Within r²SCAN, Ba<sub>4</sub>CoTa<sub>2</sub>NbO<sub>12</sub> [R-3m] is found to have a rigidity modulus of 76 GPa and a Young modulus of 193 GPa.
Within r2SCAN+rVV10, B3 BeSe is found to have an enthalpy of formation of -0.94 eV per atom.
niobium tungsten telluride (Nb<sub>5</sub>WTe<sub>4</sub>) [Cmmm] was studied in r2SCAN+rVV10, where its mass density equals 8.65 g/cm3, its E<sub>compound</sub> − E<sub>competing</sub> phases equals 97 meV/atom, its cohesive energy (E<sub>coh</sub>) equals 5.56 eV per atom and its total density of states (TDOS) at E<sub>F</sub> equals 0.46 per eV per atom.
Within r²SCAN, tin telluride (SnTe<sub>2</sub>) [P-3m1] is found to have a rigidity modulus of 11 GPa and a Young modulus of 29 GPa.
Within r2SCAN+rVV10, BaAg<sub>2</sub>SiSe<sub>4</sub> [I222] is found to have an enthalpy of formation of -0.92 eV per atom.
Within r²SCAN, ordered WSe<sub>0.5</sub>S<sub>1.5</sub> [Pnma] is found to have a mass density of 7.58 g/cm3, an E<sub>compound</sub> − E<sub>competing</sub> phases of 0 meV/atom and a cohesive energy (E<sub>coh</sub>) of 5.39 eV per atom.
rubidium calcium tin oxide (Rb<sub>2</sub>CaSnO<sub>4</sub>) [Pbcm] was studied in HSE, where its calculated E<sub>gap</sub> equals 4.32 eV.
Within band alignment (HSE06, as a correction to r2SCAN+rVV10), a (110)-oriented surface of Pb<sub>3</sub>O<sub>2</sub>(OH)<sub>2</sub> [I-4] is found to have a HSE06 min(CBO, VBO) vs. GaAs of -0.03 eV, an E<sub>v</sub>(GaAs) − E<sub>v</sub> (HSE06, lowest-energy facet) of -0.03 eV and an electron injection barrier from GaAs at the most stable face (HSE06) of 1.88 eV.
AcSeF [P4/nmm] was studied in HSE, where its enthalpy of formation equals -3.27 eV per atom.
α-NaAlO<sub>2</sub> [R-3m] was studied in HSE, where its calculated E<sub>gap</sub> equals 6.86 eV.
Within r²SCAN, Li<sub>2</sub>Al<sub>2</sub>TiSi<sub>3</sub>O<sub>12</sub> [P2<sub>1</sub>] is found to have a magnetic moment of 0.00 μB per atom.
Within band alignment (HSE06, as a correction to r2SCAN+rVV10), the (0001) surface of GaCl2F [P63/m] (against: GaAs) is found to have an electron injection barrier from GaAs at the most stable face (HSE06) of 0.08 eV, an E<sub>v</sub>(GaAs) − E<sub>v</sub> (HSE06, lowest-energy facet) of 3.84 eV and a HSE06 min(CBO, VBO) vs. GaAs of 0.08 eV.
Within r²SCAN, a (001)-oriented surface of PrPt intermetallic [Pnma] is found to have a surface energy of 1.08 J m⁻².
Within DFT-LDA, the (001) face of Hf₄HgCd₂TlN₂ [C2/m, No. 12] is found to have a surface energy of 0.91 J m⁻².
Within r²SCAN, ReAsS [Pmn2<sub>1</sub>] is found to have a rigidity modulus of 132 GPa and a Young modulus of 314 GPa.
tungsten nitride (W<sub>2</sub>N<sub>3</sub>) [P6<sub>3</sub>/mcm] was studied in r²SCAN, where its rigidity modulus equals 213 GPa and its Young modulus equals 512 GPa.
Within r²SCAN, a (10-1)-oriented surface of calcium yttrium oxide (Ca<sub>9</sub>Y<sub>2</sub>O<sub>12</sub>) [C2/m] is found to have a surface energy of 0.83 J m⁻².
ordered NaGa<sub>0.5</sub>Al<sub>0.5</sub>O<sub>2</sub> [I-4] was studied in r²SCAN, where its energy gain upon hole self-trapping equals 0.79 eV and its separation between the STH level and the top of the valence band equals 2.06 eV.
Within r²SCAN, interstitial O (O<sub>i</sub>) in titanium tin antimonide (Ti<sub>4</sub>SnSb<sub>3</sub>) [P6<sub>3</sub>/mmc] is found to have an O–host binding energy for a single guest atom of 2.81 eV, a partial atomic volume of a single added O atom of 3.1 Å3 and a net cell magnetic moment change ΔM for one added O atom of 0.14 μ_B.
YGeTe [P4/nmm] was studied in r²SCAN, where its V/N equals 25.5 Å³ per atom.
CuZnTeI [R3m] was studied in r2SCAN+rVV10, where its enthalpy of formation equals -0.34 eV per atom.
Within NEVPT2, forsterite (Mg<sub>2</sub>SiO<sub>4</sub>) is found to have a Ni(II) ³T2 crystal-field band energy of 1.09 eV, a ³T1(F) crystal-field transition energy of divalent nickel of 1.86 eV and a Ni(II) ³T1(P) d–d band energy of 3.43 eV.
BaGdCo3B3F [P4/nmm] was studied in r²SCAN, where its enthalpy of formation equals -0.99 eV per atom.
Within r2SCANh, GdIn31O48 [R-3] is found to have a calculated E<sub>gap</sub> of 2.55 eV.
Within r²SCAN, CaRuGe3 [Pm-3n] is found to have a mass density of 6.52 g/cm3, a cohesive energy (E<sub>coh</sub>) of 4.44 eV per atom and a total density of states (TDOS) at E<sub>F</sub> of 0.415 per eV per atom.
Within r²SCAN, IrPbSnGe [P21/c] is found to have a bulk elastic modulus of 73 GPa.
Within r²SCAN, a (100)-oriented surface of lanthanum manganese titanium oxide (LaMnTi<sub>2</sub>O<sub>6</sub>) [P4<sub>2</sub>/nmc] is found to have a surface energy of 1.31 J m⁻².
Yb<sub>2</sub>GeS<sub>4</sub> [Pnma] was studied in r2SCAN+rVV10, where its V/N equals 24.1 Å³ per atom.
Within PET-OMat corrected by r2SCAN+U, by classical dynamics, Lu2CuO4 [I4/mmm] is found to have an activation energy for O diffusion with 2% O vacancies from MD with a DFT-corrected potential of 0.67 eV, a log₁₀ D*(O) (value or upper bound, 1200 K, 2% O vacancies, MD with a DFT-corrected MLIP) of -6.81 cm²/s and a logarithm of the oxygen ion conductivity (or its upper limit) at 1200 K with 2% vacancies on the oxygen sublattice of -0.82 log₁₀ of S/cm.
Within r2SCAN+U, Mn7VSi16O40 [P1] is found to have a mass density of 4.09 g/cm3.
Within r2SCAN+rVV10, Ba<sub>2</sub>Y<sub>2</sub>Bi<sub>3</sub> intermetallic [R-3m] is found to have a V/N of 40.7 Å³ per atom.
zirconium cobalt aluminum carbide (Zr<sub>36</sub>CoAl<sub>17</sub>C<sub>18</sub>) [Amm2] was studied in r²SCAN, where its V/N equals 17.3 Å³ per atom.